Computed values

At the DFT-PBEsol level, B4PAs2Sb [R3m, no. 160] shows an elastic tensor component C13 of 41.70 GPa, an elastic tensor component C33 of 330.8 GPa, an elastic tensor component C44 of 107.3 GPa, a νH of 0.159, a Vickers hardness HV from an empirical formula of 17.90 GPa and a longitudinal sound velocity vl (polycrystalline) of 7.574 km/s.
At the DFT-HSE06 level, PtPd2Al intermetallic [P4/mmm, no. 123] shows an elastic tensor component C13 of 174.0 GPa, an elastic tensor component C33 of 260.7 GPa, an elastic tensor component C44 of 98.54 GPa, a νH of 0.349, a longitudinal sound velocity vl (polycrystalline) of 4.817 km/s and a polycrystalline transverse sound velocity of 2.321 km/s.
According to DFT-PBEsol, Ni5Ag intermetallic [P4/mmm, no. 123] has an elastic tensor component C13 of 166.9 GPa, an elastic tensor component C33 of 244.1 GPa, an elastic tensor component C44 of 110.1 GPa, a highest spin moment of any atom of 0.686 μ_B, a νH of 0.320 and a longitudinal sound velocity vl (polycrystalline) of 5.620 km/s.
According to DFT-r2SCAN, TiRuAl2 intermetallic [P4/mmm, no. 123] has an elastic tensor component C13 of 110.2 GPa, an elastic tensor component C33 of 197.7 GPa, an elastic tensor component C44 of 111.5 GPa, a νH of 0.250, a longitudinal sound velocity vl (polycrystalline) of 6.939 km/s and a polycrystalline transverse sound velocity of 4.006 km/s.
According to DFT-HSE06, Rh3NiGa2 intermetallic [P-3m1, no. 164] has an elastic tensor component C13 of 131.2 GPa, an elastic tensor component C33 of 369.5 GPa, an elastic tensor component C44 of 93.21 GPa, a highest spin moment of any atom of 1.384 μ_B, a νH of 0.290 and a longitudinal sound velocity vl (polycrystalline) of 5.709 km/s.
According to DFT (LDA), PbSr3S4 (lead strontium sulfide) [P4/mmm, no. 123] has an elastic tensor component C13 of 18.94 GPa, an elastic tensor component C33 of 141.0 GPa, an elastic tensor component C44 of 22.10 GPa, a νH of 0.257, a longitudinal sound velocity vl (polycrystalline) of 4.681 km/s and a polycrystalline transverse sound velocity of 2.676 km/s.
At the DFT-PBEsol level, Cd4Zn4S7Se [P3m1, no. 156] shows an elastic tensor component C13 of 45.33 GPa, an elastic tensor component C33 of 123.3 GPa, an elastic tensor component C44 of 18.25 GPa, a νH of 0.346, a longitudinal sound velocity vl (polycrystalline) of 4.492 km/s and a polycrystalline transverse sound velocity of 2.178 km/s.
According to DFT-PBEsol, SrNiCuSi (strontium nickel copper silicide) [R3m, no. 160] has an elastic tensor component C13 of 26.71 GPa, an elastic tensor component C33 of 118.4 GPa, an elastic tensor component C44 of 16.84 GPa, a direction-averaged Drude plasma frequency of 5.062 eV, an ωp (basal plane) of 6.030 eV and a (ρλ)_avg over directions of 13.30 10⁻¹⁶ Ω m².
At the DFT-PBEsol level, Fe3Ni4Ga intermetallic [P4/mmm, no. 123] shows an elastic tensor component C13 of 165.6 GPa, an elastic tensor component C33 of 299.6 GPa, an elastic tensor component C44 of 115.0 GPa, a highest spin moment of any atom of 2.584 μ_B, a νH of 0.315 and a longitudinal sound velocity vl (polycrystalline) of 5.938 km/s.
According to DFT-PBEsol, VTaMoRu intermetallic [P4mm, no. 99] has an elastic tensor component C13 of 159.2 GPa, an elastic tensor component C33 of 460.6 GPa, an elastic tensor component C44 of 87.78 GPa, a direction-averaged Drude plasma frequency of 4.393 eV, an ωp (basal plane) of 4.420 eV and a ħω_p,c of 4.337 eV.
At the N12 level, NaGeAs [R3m, no. 160] shows an elastic tensor component C13 of 14.48 GPa, an elastic tensor component C33 of 52.47 GPa, an elastic tensor component C44 of 15.14 GPa, a νH of 0.223, a longitudinal sound velocity vl (polycrystalline) of 4.051 km/s and a polycrystalline transverse sound velocity of 2.419 km/s.
According to DFT-PBEsol, ordered SrSe0.8Te0.2 [I4/m, no. 87] has an elastic tensor component C13 of 13.63 GPa, an elastic tensor component C33 of 100.6 GPa, an elastic tensor component C44 of 19.62 GPa, a νH of 0.237, a longitudinal sound velocity vl (polycrystalline) of 4.099 km/s and a polycrystalline transverse sound velocity of 2.405 km/s.
At the DFT-PBEsol level, ScInGaN3 (scandium indium gallium nitride) [P3m1, no. 156] shows an elastic tensor component C13 of 101.1 GPa, an elastic tensor component C33 of 397.3 GPa, an elastic tensor component C44 of 94.32 GPa, a νH of 0.280, a longitudinal sound velocity vl (polycrystalline) of 7.109 km/s and a polycrystalline transverse sound velocity of 3.929 km/s.
According to DFT-HSE06, RbCu3SSe [P3m1, no. 156] has an elastic tensor component C13 of 9.74 GPa, an elastic tensor component C33 of 15.96 GPa, an elastic tensor component C44 of 10.06 GPa, a νH of 0.267, a longitudinal sound velocity vl (polycrystalline) of 2.514 km/s and a polycrystalline transverse sound velocity of 1.417 km/s.
According to DFT-PBEsol, ordered Sr0.8Ba0.2Te [I4/mmm, no. 139] has an elastic tensor component C13 of 10.09 GPa, an elastic tensor component C33 of 84.45 GPa, an elastic tensor component C44 of 13.74 GPa, a νH of 0.252, a longitudinal sound velocity vl (polycrystalline) of 3.530 km/s and a polycrystalline transverse sound velocity of 2.033 km/s.
At the BEEF-vdW level, MgSc2Te4 (magnesium scandium telluride) [R-3m, no. 166] shows an elastic tensor component C13 of 3.48 GPa, an elastic tensor component C33 of 18.11 GPa, an elastic tensor component C44 of 5.85 GPa and a νH of 0.206.
At the optPBE-vdW level, LuH2Br [R-3m, no. 166] shows an elastic tensor component C13 of 7.78 GPa, an elastic tensor component C33 of 41.59 GPa, an elastic tensor component C44 of 7.55 GPa and a νH of 0.261.
At the DFT-HSE06 level, Ba2Au intermetallic [P-3m1, no. 164] shows an elastic tensor component C13 of 5.44 GPa, an elastic tensor component C33 of 16.59 GPa, an elastic tensor component C44 of 3.68 GPa, a νH of 0.290, a longitudinal sound velocity vl (polycrystalline) of 1.931 km/s and a polycrystalline transverse sound velocity of 1.050 km/s.
At the DFT-PBEsol level, TaPt2Al [P4/mmm] shows an elastic tensor component C13 of 219.6 GPa, an elastic tensor component C33 of 275.1 GPa, an elastic tensor component C44 of 130.3 GPa, a νH of 0.363, a longitudinal sound velocity vl (polycrystalline) of 4.456 km/s and a polycrystalline transverse sound velocity of 2.066 km/s.
At the DFT-PBEsol level, ordered CdS0.8Se0.2 [I-4, no. 82] shows an elastic tensor component C13 of 53.01 GPa, an elastic tensor component C33 of 72.12 GPa, an elastic tensor component C44 of 25.41 GPa, a νH of 0.368, a longitudinal sound velocity vl (polycrystalline) of 4.040 km/s and a polycrystalline transverse sound velocity of 1.845 km/s.
At the DFT-PBEsol level, Al3As2Sb [P63mc, no. 186] shows an elastic tensor component C13 of 32.59 GPa, an elastic tensor component C33 of 133.3 GPa, an elastic tensor component C44 of 27.13 GPa, a νH of 0.276, a Vickers hardness HV from an empirical formula of 5.105 GPa and a longitudinal sound velocity vl (polycrystalline) of 5.274 km/s.
At the DFT-HSE06 level, ScPtP (scandium platinum phosphide) [P-6m2, no. 187] shows an elastic tensor component C13 of 74.72 GPa, an elastic tensor component C33 of 163.0 GPa, an elastic tensor component C44 of 50.98 GPa, a νH of 0.365, a longitudinal sound velocity vl (polycrystalline) of 4.830 km/s and a polycrystalline transverse sound velocity of 2.228 km/s.
At the LDA+U level, Li3PSe4 [I-42m, no. 121] shows an elastic tensor component C13 of 29.98 GPa, an elastic tensor component C33 of 33.52 GPa, an elastic tensor component C44 of 15.91 GPa, a νH of 0.372, a longitudinal sound velocity vl (polycrystalline) of 3.536 km/s and a polycrystalline transverse sound velocity of 1.595 km/s.
At the DFT-PBEsol level, BaAg2Zn intermetallic [R-3m, no. 166] shows an elastic tensor component C13 of 23.19 GPa, an elastic tensor component C33 of 60.86 GPa, an elastic tensor component C44 of 12.61 GPa, a direction-averaged Drude plasma frequency of 5.120 eV, an ωp (basal plane) of 5.779 eV and a ħω_p,c of 3.442 eV.
According to DFT-PBEsol, In3Al3P2As4 [P3m1] has an elastic tensor component C13 of 37.60 GPa, an elastic tensor component C33 of 129.9 GPa, an elastic tensor component C44 of 28.89 GPa, a νH of 0.286, a Vickers hardness HV from an empirical formula of 5.039 GPa and a longitudinal sound velocity vl (polycrystalline) of 5.006 km/s.
According to DFT-PBEsol, Ca3EuSn8 intermetallic [P-3m1, no. 164] has an elastic tensor component C13 of 27.89 GPa, an elastic tensor component C33 of 41.78 GPa, an elastic tensor component C44 of 27.58 GPa, a maximum zone-centre vibrational frequency of the computational cell of 174.5 1/cm, a highest spin moment of any atom of 6.890 μ_B and an energy of mixing ΔE_mix (reference states: CaSn2 and EuSn2, both in space group P-3m1) of 2.279 meV/atom.
According to DFT-PBEsol, KGaSnS4 (potassium gallium tin sulfide) [I-4, no. 82] has an elastic tensor component C13 of 12.45 GPa, an elastic tensor component C33 of 22.08 GPa, an elastic tensor component C44 of 8.72 GPa, a νH of 0.279, a longitudinal sound velocity vl (polycrystalline) of 3.258 km/s and a polycrystalline transverse sound velocity of 1.804 km/s.
According to DFT-PBEsol, GdNiAs (gadolinium nickel arsenide) [P63/mmc, no. 194] has an elastic tensor component C13 of 75.35 GPa, an elastic tensor component C33 of 132.8 GPa, an elastic tensor component C44 of 56.74 GPa, a highest spin moment of any atom of 6.964 μ_B, a νH of 0.298 and a longitudinal sound velocity vl (polycrystalline) of 4.571 km/s.
According to HSE06+D3(BJ), InGa3Te2Se2 [R3m, no. 160] has an elastic tensor component C13 of 14.24 GPa, an elastic tensor component C33 of 43.82 GPa, an elastic tensor component C44 of 15.53 GPa and a νH of 0.232.
At the DFT-HSE06 level, Ta2CrRu intermetallic [P4/mmm, no. 123] shows an elastic tensor component C13 of 141.8 GPa, an elastic tensor component C33 of 511.3 GPa, an elastic tensor component C44 of 98.88 GPa, a νH of 0.291, a longitudinal sound velocity vl (polycrystalline) of 5.537 km/s and a polycrystalline transverse sound velocity of 3.006 km/s.
According to DFT-PBEsol, K3SbTe3 [R3m] has an elastic tensor component C13 of 10.27 GPa, an elastic tensor component C33 of 32.08 GPa, an elastic tensor component C44 of 6.91 GPa, a νH of 0.269, a longitudinal sound velocity vl (polycrystalline) of 2.456 km/s and a polycrystalline transverse sound velocity of 1.380 km/s.
According to DFT-PBEsol, ZrRh2Ni intermetallic [P4/mmm, no. 123] has an elastic tensor component C13 of 175.1 GPa, an elastic tensor component C33 of 324.2 GPa, an elastic tensor component C44 of 131.4 GPa, a νH of 0.290, a longitudinal sound velocity vl (polycrystalline) of 5.929 km/s and a polycrystalline transverse sound velocity of 3.225 km/s.